DFT results

Formula & Space group & Functional & Remark & Highest zone-center phonon frequency [cm-1] \\
\hline
Li2PtN2 & P-3m1 & r2SCAN+rVV10 & without LO-TO splitting & 580 \\
RaZrS3 & Pm-3m & r2SCAN+rVV10 & without LO-TO splitting & 321 \\
RhIrI4Cl2 & C2 & r2SCAN+rVV10 & without LO-TO splitting & 281 \\
BaBeGeO4 & I-4 & DFT-r2SCAN & without LO-TO splitting & 869 \\
Te2SeO7 & Pnma & r2SCAN+D4 & without LO-TO splitting & 986 \\
NaTaO3 & R3m & DFT-r2SCAN & without LO-TO splitting & 610 \\
ScMoO4 & P-1 & r2SCAN+rVV10 & without LO-TO splitting & 835 \\